When a neutral nickel monovacancy (V_Ni) (13-fold site) in PtNi3Si2 (space group P4mm, #99) (24-atom simulation cell) is calculated with r2SCAN, the mean outward shift of the defect site's first shell of neighbours is -0.005 Å and the largest shift of a host atom is 0.074 Å.

When a neutral gallium monovacancy (V_Ga) (site 1 of 6) in Ga3AlAs4 (space group P3m1, #156) (48-atom simulation cell) is calculated with r2SCAN, the mean outward shift of the defect site's first shell of neighbours is -0.132 Å and the largest shift of a host atom is 0.169 Å.

We ran r2SCAN on neutral antisite yttrium on the radium sublattice in Ra2YMoO6 (space group Fm-3m) (cell size N_atoms = 30) (remark: doubtful: the cell's symmetry or starting geometry may have kept it from a lower structure) and found that its mean outward shift of the defect site's first shell of neighbours is -0.124 Å and its largest shift of a host atom is 0.194 Å.

When a neutral palladium monovacancy (V_Pd) in La2PdCu3 (space group Fmmm, #69) (36-atom simulation cell) is calculated with r2SCAN, the mean outward shift of the defect site's first shell of neighbours is -0.022 Å and the largest shift of a host atom is 0.030 Å.

When a neutral arsenic monovacancy (V_As) in Ga3AlAs2Sb2 (space group Cmm2, #35) (32-atom simulation cell) is calculated with r2SCAN, the mean outward shift of the defect site's first shell of neighbours is -0.177 Å and the largest shift of a host atom is 0.674 Å.

We ran r2SCAN on a neutral O vacancy in Ba2ZrRuO6 (space group Fm-3m) (30-atom cell) and found that its mean outward shift of the defect site's first shell of neighbours is 0.037 Å and its largest shift of a host atom is 0.137 Å.

When a neutral sulfur monovacancy (V_S) (5-fold site) in CsLiMgS2 (space group C2/m, #12) (30-atom simulation cell) is calculated with r2SCAN, the mean outward shift of the defect site's first shell of neighbours is -0.048 Å and the largest shift of a host atom is 0.220 Å.

We ran r2SCAN on neutral palladium on the antimony site (Pd_Sb) in Pd3Sb2S2 (space group I213, #199) (28-atom simulation cell) and found that its mean outward shift of the defect site's first shell of neighbours is 0.083 Å.

We ran r2SCAN on a neutral oxygen monovacancy (V_O) (next to 1 Nb and 1 Sc) in Ba4ScNb3O12 (space group Im-3m, #229) (40-atom simulation cell) and found that its mean outward shift of the defect site's first shell of neighbours is 0.023 Å and its largest shift of a host atom is 0.042 Å.

When a neutral B vacancy (site 2 of 2) in La3B4 (space group Immm) (35-atom cell) is calculated with r2SCAN, the mean outward shift of the defect site's first shell of neighbours is 0.244 Å and the largest shift of a host atom is 0.264 Å.

We ran r2SCAN on a neutral P vacancy in Ga2PAs (space group P21/m) (32-atom cell) and found that its mean outward shift of the defect site's first shell of neighbours is -0.170 Å and its largest shift of a host atom is 0.433 Å.

When a neutral aluminum monovacancy (V_Al) (next to 4 As) in GaAlAsSb (space group P-4m2, #115) (32-atom simulation cell) is calculated with r2SCAN, the mean outward shift of the defect site's first shell of neighbours is -0.071 Å and the largest shift of a host atom is 0.094 Å.